{"compound": "initially unpassivated cubic TaN(100) with chlorine adsorbed to an areal density of 20.8 atoms/nm²", "system": "A = 0.77 nm² per surface cell", "method": "r2SCAN+rVV10", "remark": "a rebuilt layer, which a real surface needn't reach; from a provisional projection; r2SCAN+rVV10's magnetism here may be an artefact; the slab may be too thin; the starting surface has a lower form", "⟨ICOHP⟩ of Cl–Ta bonds for an added Cl atom bound to 2 Ta with at least one of them over 0.6 Å higher than itself [eV]": -3.58, "Cl–Ta bond order ⟨ICOBI⟩ for added Cl with 2-fold Ta coordination and at least one bonded Ta more than 0.6 Å above it": 0.47}